Simulation summary

Within PBEsol, GeSiC2 (P63mc) is found to have an E$_f$ of 0.08 eV atom⁻¹.